Calculated properties

When monolayer SnSe2 supported on Ag (110) is calculated with r²SCAN+rVV10 with HSE06 band edges (remark: this method failed a lab check: a barrier's change between two contacts, against spectra), the electron injection barrier is 0.0147 eV and the hole injection barrier is 1.42 eV.
We ran r²SCAN+rVV10 with HSE06 band edges on the Sb (0001) [R-3m]/Na2Te (111) [Fm-3m] interface (remark: this method failed a lab check: a barrier's change between two metals on one substrate) and found that its electron injection barrier is 2.00 eV and its hole injection barrier is 0.716 eV.
When the TiSi2 (010) [Fddd]/PrOBr (001) [P4/nmm] interface is calculated with r²SCAN+rVV10 with HSE06 band edges (remark: this method failed a lab check: a barrier's change between two metals on one substrate; 4f levels left out), the electron injection barrier is 1.53 eV and the hole injection barrier is 3.85 eV.
When P4/mmm TiAl(110) on P-6m2 InSe(0001) is calculated with r²SCAN+rVV10 with HSE06 band edges (remark: this method failed a lab check: a barrier's change between two metals on one substrate), the electron injection barrier is 0.434 eV and the hole injection barrier is 0.668 eV.
We ran r²SCAN+rVV10 with HSE06 band edges on Fm-3m VN(100) on Fm-3m CaSe(100) (remark: this method failed a lab check: a barrier's change between two metals on one substrate) and found that its electron injection barrier is 1.06 eV and its hole injection barrier is 1.78 eV.
When the ThRh3 (110) [Pm-3m]/CaMg2Bi2 (0001) [P-3m1] interface is calculated with r²SCAN+rVV10 with HSE06 band edges (remark: this method failed a lab check: a barrier's change between two metals on one substrate), the electron injection barrier is 0.408 eV.
We ran r²SCAN+rVV10 with HSE06 band edges on the RuO2 (100) [P42/mnm]/BaBiO3 (111) [C2/m] interface (remark: this method failed a lab check: a barrier's change between two metals on one substrate) and found that its electron injection barrier is 0.210 eV and its hole injection barrier is 0.378 eV.
We ran r²SCAN with HSE06 band edges on K on Ge(001) and found that its electron injection barrier is 0.815 eV and its hole injection barrier is -0.162 eV.